First-principles data

transition-state theory on HSE06-D3(BJ)//r²SCAN+rVV10 predicts that the reaction [C5H7O2]* + HfCp(NMe2)3 → NMe2* + [C5H7O2]Hf(C5H5)(NMe2)2 (HfCp(NMe2)3 = (cyclopentadienyl)tris(dimethylamido)hafnium) at a full inhibitor layer of acetylacetone (enol) (bound by Hacac + NH2* → C5H7O2* + NH3; 3.4 per nm²) on amorphous Si$_3$N$_4$ with 4.3×10¹⁴ cm⁻² NH$_2$ and 4.3×10¹⁴ cm⁻² NH (1.16 nm² supercell, gas pressure 10 Pa) (remark: not checked against measurements; a structure isn't fully relaxed; from a constrained structure, not a true saddle; its edge-sharing tetrahedra may be unusually reactive; one patch of a glass that a learned potential made; other bonds change too; the slab has a lower form; with estimated vibrations) has a k$_B$ T² d ln k/dT for the reaction from the adsorbed state at 250 °C of 5.49 eV, a log k (base 10, k in s⁻¹) for the surface reaction from the adsorbed state at 250 °C of -39.8 and a log10 of the probability of reaction per gas-surface collision at 250 °C of -55.3.

PBEsol ΔSCF on r²SCAN+rVV10 geometries predicts that a Mo atom (bonded to 6 F, and to O of the surface) of intact adsorbed MoF6 on Ir(111) with one fcc-bound O atom per four top-layer Ir atoms (2×2 periodicity) (surface coverage 0.98 nm⁻²) (remark: not checked against measurements; partly dissociated, with a bond stretched by over 18%; a bond of the surface opens; less sure for a transition metal in a compound) has a ΔBE(Mo 3d5/2) vs. Mo bonded to 6 F in gas-phase MoF$_6$, after adding the work function Φ of the adsorbate-free surface of -5.80 eV.

HSE06 on r²SCAN geometries predicts that a Ga atom (neighbours O at 1.88, 1.88, 1.95 and 2.02 Å; H at 1.71 Å; nearest metal In at 3.01 Å; 1.71 Å from the defect) at an O vacancy holding one H (charge +1; as H on metal; the missing O was bonded to 1 In and 2 Ga; nearest metals Ga at 1.8 Å, In at 2.1 Å, Ga at 2.8 Å, Ga at 3.2 Å and Ga at 3.2 Å) in In-Ga-Zn oxide (amorphous, 1:3:2 metal atomic ratio) (remark: such values missed their lab check; a learned potential made the glass) has a ⁷¹Ga NMR quadrupolar coupling parameter C_Q of 25.9 MHz and an electric field gradient asymmetry parameter of 0.32.

RPBE//r²SCAN+rVV10 predicts that the etch reaction NiCl2(s) + H2O(g) → NiCl(OH)(g) + HCl(g) of bulk solid phase of NiCl$_2$ (R-3m) (remark: only r2SCAN+rVV10 has a lab check's verdict) has a ΔE$_{rxn}$ per atom removed (overall reaction) of 1.63 eV.

scalar-relativistic r²SCAN gives a free pair of neutral cadmium and osmium atoms (lowest electronic state found, relative to the separated-atom limit) (remark: not checked against measurements; lacks spin-orbit coupling, which matters here) a pair interaction energy at an interatomic distance of 1.8 Å of 8.932 eV, a pair interaction energy at an interatomic distance of 2 Å of 3.155 eV, a pair interaction energy at an interatomic distance of 2.2 Å of 0.519 eV, a pair interaction energy at an interatomic distance of 2.4 Å of -0.468 eV and a pair interaction energy at an interatomic distance of 2.6 Å of -0.692 eV.

harmonic transition-state theory on rev-vdW-DF2 predicts that H$_2$(ads) → 2 H(ads) on Mo(321) with 16.2 preadsorbed Si atoms per nm² (supercell area of 1.11 nm²) (remark: this method missed its lab check on clean surfaces' barriers) has a decadic logarithm of the forward rate coefficient in s⁻¹ at 200 °C of 3.0, a decadic logarithm of the forward rate coefficient in s⁻¹ at 300 °C of 4.2, a decadic logarithm of the forward rate coefficient in s⁻¹ at 400 °C of 5.0, a base-10 logarithm of the per-site reverse rate constant in s⁻¹ at 300 °C and unit coverages of 5.1 and a log10 of the fraction of gas-phase collisions with the surface that lead to reaction at 300 °C of -7.4.

B2GP-PLYP-D3(BJ)//ωB97X-D3(BJ) gives the gas-phase dissociative electron attachment e⁻ + SiMe2(OSiMe3)2 → (CH3)2SiOSi(CH3)2OSi(CH3)3⁻ (rearranged) + CH3 (parent molecule: octamethyltrisiloxane) (remark: not checked against measurements) an E$_{th}$ (thermochemical, 0 K) of 2.92 eV.

a collision-limit estimate on ωB97M-V//PBE0-D3(BJ) predicts that the gas-phase reaction AlCl3(NCMe) → AlCl3 + MeCN (NCMe: acetonitrile) (remark: not checked against measurements) has a log₁₀ of the upper-bound high-pressure-limit rate coefficient in s⁻¹ at 200 °C of 4.5, a log₁₀ of the upper-bound high-pressure-limit rate coefficient in s⁻¹ at 300 °C of 6.8 and a log₁₀ of the upper-bound high-pressure-limit rate coefficient in s⁻¹ at 400 °C of 8.4.

r²SCAN ΔSCF predicts that an O atom (neighbours Zn at 2.00 Å (which has 5 O), Zn at 2.05 Å (4 O), In at 2.10 Å (5 O), In at 2.12 Å (5 O); H at 2.23 Å; 2.23 Å from the defect) at interstitial H (charge -1; as H on metal; nearest metals Ga at 1.6 Å, Zn at 1.9 Å, Zn at 2.3 Å, In at 3.0 Å and Zn at 3.2 Å) in In-Ga-Zn oxide (amorphous, 1:1:2 metal atomic ratio) (remark: not checked against measurements; a learned potential made the glass; usually not the lowest form at this charge; includes a lasting rearrangement of the glass; without the cell's charged background, about 0.2 eV higher per unit of positive charge) has an O 1s BE shift vs. mean O BE of the defect-free film of -0.10 eV.

RPBE on r²SCAN geometries gives an additional sodium atom in the amorphous TaC matrix (geometry-optimized from the largest cavities, site average) (remark: not checked against measurements; a learned potential made the glass; the glass settled further at some sites) a heat of solution relative to bulk Na of 0.91 eV.

r2SCAN gives amorphous Ru37Ta37N26 (without spin, neighbours within 0.45 Å of the summed covalent radii) (remark: a learned potential made the glass) a partial coordination number of Ru around N of 1.02, a partial coordination number of Ta around N of 4.00, a partial coordination number of N around Ru of 0.72, a mean number of Ru nearest neighbors per Ru atom of 5.47, a partial coordination number of Ta around Ru of 5.88 and a partial coordination number of N around Ta of 2.80.

binary-encounter-Bethe (BEB) theory on Hartree-Fock orbitals with an ωB97M-V threshold gives gaseous SiMe3(nPr) (name: trimethyl(propyl)silane) (remark: not checked against measurements) a maximum total electron ionization cross section σ$_{max}$ of 20.1 Å² and an electron energy at which the ionization cross section peaks of 72 eV.

DD-RSH-CAM gives As on Ba's site in tetragonal BaTiO3 (P4mm) (remark: the perfect host is probably unstable at 0 K; the carriers may be the host's own; a charge may not be stable) a trap level E$_t$ − E$_v$ (3+/2+) of 0.92 eV and a trap depth E$_c$ − E$_t$ (3+/2+) of 3.44 eV.

optB88-vdW//r²SCAN+rVV10 gives tricarbonyl(trimethylenemethane)ruthenium adsorbed on bare TiN(100) (1.16 nm² cell) (remark: not checked against measurements) a non-dissociative adsorption energy (negative if bound) of -1.26 eV.

DLPNO-CCSD(T)/CBS//B3LYP-D4 plus ωB97M-V/SMD solvation predicts that hydrolysis of the Ge–Si bond in the SiGe cluster model Ge(SiH$_3$)(OH)$_2$-SiH$_3$ by H2O in aqueous solution (associative route in pure H₂O, 3 explicit waters in addition to the reactants) (remark: this method missed its lab check; in ωB97M-V/SMD it lies below a neighboring minimum, so is no barrier from that side) has a G(TS1) − ΣG(isolated reactants) at 25 °C (Ge–O bond formation and 2 H transfers) of 117.0 kJ mol⁻¹ and a Gibbs energy ΔG of transition state 3 (involving 2 hydrogen transfers) at 25 °C referenced to the reactants at infinite separation of 159.7 kJ mol⁻¹.

r²SCAN + T-matrix and Boltzmann transport gives Fe incorporated on the In sublattice in bixbyite In$_2$O$_3$ (S6-symmetric In site, charge +2, 3 unpaired electrons, no free-carrier scattering, 1e20 defects/cm³) (remark: this method missed its lab check on dopants that give free carriers; the defect's scattering is probably a little low; leaves out scattering by the defect's spin or reorientation; the change in the bonds probably reaches beyond the atoms calculated) a lattice thermal conductivity suppression (1 − κ$_L$/κ$_L$,0) at 300 K of 11 % and a 300 K thermal resistivity rise due to defects of 8.8 m K/kW.